When La2Pb2S3OCl2 [Pm] is calculated with HSE (remark: doubtful: the cell and its end members may not have kept one structure), the mixing enthalpy with respect to P21/m LaPbO2Cl and P21/m LaPbS2Cl is 14.04 meV per atom.